r2SCAN run on Ca2NiPtSn4 (Amm2, no. 38) finished: mean atomic volume = 22.5 Å³/atom
r2SCAN run on Y6CrSi2S14 (P1) finished: largest spin magnetic moment in an atom-centered sphere = 3.29 Bohr magnetons